Calculated properties

H-covered InP(001)-2×2, neutral Sb atom on P's site, one H on each dimer, 1.39 nm² cell; r²SCAN+rVV10 (remark: this method missed its lab check); segregation energy from the ninth atomic layer to the top atomic layer (a covered site) (negative if favourable) -0.03 eV; segregation energy from the ninth atomic layer to the top atomic layer (a threefold site next to one anion) (negative if favourable) -0.73 eV; segregation energy from the ninth atomic layer to the third atomic layer (negative if favourable) -0.51 eV; segregation energy from the ninth atomic layer to the fifth atomic layer (negative if favourable) -0.04 eV; segregation energy from the ninth atomic layer to the seventh atomic layer (negative if favourable) -0.10 eV
H-covered GaP(001)-2×2, neutral As atom on P's site, one H on each dimer, 1.18 nm² cell; RPBE//r²SCAN+rVV10 (remark: r2SCAN+rVV10 missed its lab check); segregation energy from the ninth atomic layer to the top atomic layer (a covered site) (negative if favourable) 0.09 eV; segregation energy from the ninth atomic layer to the top atomic layer (a threefold site next to one anion) (negative if favourable) -0.31 eV; segregation energy from the ninth atomic layer to the third atomic layer (negative if favourable) -0.16 eV; segregation energy from the ninth atomic layer to the fifth atomic layer (negative if favourable) -0.01 eV; segregation energy from the ninth atomic layer to the seventh atomic layer (negative if favourable) -0.03 eV